## Os2 Sn1 Zr1 in Fm-3m, No. 225
optB86b-vdW results
remark: doubtful
electron band mass: 0.55 m_0

## Au3 Nb1 S3 Se1 in R3m, No. 160, on the lattice of Ag3NbS3Se
PBEsol results
electron band mass: 0.23 m_0

## C10H10Cl2HgN6O2 in P-1, No. 2, at 6 GPa
r²SCAN+D3(BJ) results
electron band mass: 4.20 m_0

## orthorhombic PbO, +3.6% biaxial strain in the (100) plane, other dimensions held
r²SCAN+rVV10 results
electron band mass: 0.37 m_0

## N2 Nb1 O6 Sr4 Ta1 in Amm2, No. 38
TASK results
remark: doubtful
electron band mass: 0.34 m_0

## Br6 Pd1 S2 in P-1, No. 2, at 8 GPa
r²SCAN+rVV10 results
electron band mass: 0.41 m_0

## H3 O4 P1 in Cm, No. 8, at 1 GPa
r²SCAN+D4 results
electron band mass: 0.49 m_0

## O8 Pb1 Sr1 W2 in I-4, No. 82
PBEsol results
remark: doubtful: two programs disagree under PBEsol
electron band mass: 1.42 m_0

## As1 Ga2 O7 P1 Sr1 in R3, No. 146
r2SCAN results
electron band mass: 2.15 m_0

## C6H8B2Se4 in P-1, No. 2
LDA results
electron band mass: 2.07 m_0

## Cl2 O1 in I41/amd, No. 141
EV93 results
electron band mass: 1.31 m_0

## Cd2 Pb1 Se1 Te2 in P3m1, No. 156, at 2 GPa
HSE06 results
electron band mass: 0.67 m_0

## Ba2ZnTeO6 in R-3m
PBEsol results
electron band mass: 0.35 m_0

## Al2 S2 Se3 in Cm, No. 8
PBEsol+D3 results
electron band mass: 0.57 m_0

## C2 Ca1 O6 Sn1 in R-3, No. 148
SCAN results
electron band mass: 1.19 m_0

## Bi1 Br1 Cl1 O4 Sb1 Sr2 in Pm, No. 6, at 2 GPa
TPSS results
electron band mass: 0.83 m_0